Calculated properties

[r2SCAN meta-GGA] zinc-blende gallium antimonide, Mg interstitial, charge +2: on-site force constant of Mg (in any direction) = 3.6 eV/Å²
[r2SCAN meta-GGA] C in Fd-3m, interstitial Mg, charge -2: on-site force constant of Mg (softest direction) = 23.9 eV/Å², on-site force constant of Mg (intermediate direction) = 31.5 eV/Å², on-site force constant of Mg (stiffest direction) = 44.3 eV/Å²